Simulation summary

When RhIrPt in Pmmn is calculated with r2SCAN, the calculated band gap is 0.00 eV.
We ran HSE06 on triclinic KNaBa₄Ir₂O₁₂ in P1̄, triclinic and found that its calculated band gap is 0.81 eV.
We ran r2SCAN on orthorhombic Ba₃Y₂O₆ in Cmce, orthorhombic and found that its calculated band gap is 3.22 eV.
When tetragonal PtPb₂Bi₂ in P4bm, tetragonal is calculated with HSE06, the calculated band gap is 0.00 eV.
When monoclinic Pb₁₇BiTi₆O₃₆ in Cm, monoclinic is calculated with HSE06, the calculated band gap is 1.56 eV.
When Cu2ZnSiSe4 in I-4 is calculated with HSE06, the calculated band gap is 1.96 eV. When Cu2ZnSiSe4 (wurtz-stannite, Pmn21) is measured, the band gap is 2.2 eV (indirect, E parallel to c, extrapolated to 0 K).
We ran r2SCANh on triclinic W₃PoTe₁₂O₄₈ in P1̄, triclinic and found that its calculated band gap is 2.63 eV.
We ran HSE06 on hexagonal Ga₂SeS in P6₃mc, hexagonal and found that its calculated band gap is 2.34 eV.